Simulation summary

When Cu₂Ir(0001) surface (P3̄m1) (12.6 Å thick film) is calculated with r2SCAN, the density of states within about 0.2 eV of the Fermi level is 0.685 states/eV per atom.

We ran HSE06 on the (100) surface of CsK2AsO4 (I-42m) (6.4 Å film) and found that its surface energy is 0.25 J/m2.

When a neutral Ga-on-Ni antisite defect (Ga_Ni) in GaMgNiSr (R3m) (supercell of 32 atoms) is calculated with WC, the density of states within about 0.4 eV of the Fermi level is 0.640 states/eV per atom.

We ran HISS on ordered K₂.₅Li₀.₅Sb (R3̄m) and found that its electron effective mass is 0.18 m_e.

We ran HSE06 on CmO₂(311) surface (Fm3̄m) (9.7 Å thick film) and found that its largest spin moment on one atom is 5.896 μB.

We ran HSE06 on Zn2GaPN4 (Pmn21) and found that its volume is 10.6 Å³/atom.

When a (100) film of MgLa2P2 (about 12 Å thick (on the ordered crystal's own axes), with Y for the outermost La) is calculated with optPBE-vdW, the density of states within about 0.2 eV of the Fermi level is 0.540 states/eV per atom.

We ran HSE06 on V (Im-3m) and found that its density of states within about 0.4 eV of the Fermi level is 1.272 states/eV per atom.

When Cl substituting for Te in Sc3As2Te (P63/mmc) (1 in 8) is calculated with r2SCAN, the substitution energy is -0.06 eV.

We ran r2SCAN on a neutral missing Ga atom (v_Ga) (site 4 of 4) in AlAsGa₂Sb₂ (Pm) (24-atom supercell, referenced to the pure elements) (remark: doubtful) and found that its formation energy is 2.64 eV.

When Ag₂Mg₆Pt(101̄1) surface (P3̄m1) (3.7 Å thick film) is calculated with HSE06, the theoretical band gap is 0.00 eV.

When a neutral missing Ge atom (v_Ge) (site 1 of 3) in Ge₄InLa₂Pt₃ (P4̄m2) (supercell of 30 atoms) is calculated with r2SCAN, the density of states within about 0.4 eV of the Fermi level is 0.357 states/eV per atom.

When Hf incorporated on the Ti sublattice (Hf_Ti) in Ni3Sn-type InTi₃ (1-in-18 replacement) is calculated with r2SCAN, the lattice constant a is 5.924 Å, the lattice constant c is 4.792 Å, the mean distance from the doped site to its 12 nearest neighbours is 2.979 Å and the change in volume per atom is 1.159 %.

When a neutral missing Y atom (v_Y) in yttrium selenide fluoride (Pnma) (24-atom supercell, referenced to the pure elements) is calculated with PBEsol (remark: doubtful: the cell, or its vacuum, may be too small for this result), the formation energy is 7.91 eV.

We ran MS1 on AgCa₂In(110) surface (Pmma) (9.1 Å thick film) and found that its work function is 3.07 eV.

When CoGa₃Sc (Pm3̄m) is calculated with r2SCAN, the density of states within about 0.4 eV of the Fermi level is 0.440 states/eV per atom.